rev-vdW-DF2 run on pristine (110) surface of rutile SnO₂, ordered monolayer of the amine C4H11N (R-NH2 → RNH2*, R = butyl), 4.66 molecules per nm², 2 per cell (remark: this kind of calculation missed its lab check; sensitive to the slab's thickness; such tilts were far too large; not every molecule is bonded to the surface) finished: mean polar angle of the tail axes w.r.t. the surface normal = 31.5 degrees
rev-vdW-DF2 run on bare (11̄02) surface of α-Al₂O₃, ordered monolayer of the phosphonic acid C8H19O3P (R-PO(OH)2 → RPO3H* + H*, R = octyl, H* on a surface anion), 2.74 molecules per nm², 2 per cell (remark: this kind of calculation missed its lab check; such tilts were far too large; protons moved, so the layer isn't quite the equation's product) finished: mean polar angle of the tail axes w.r.t. the surface normal = 60 degrees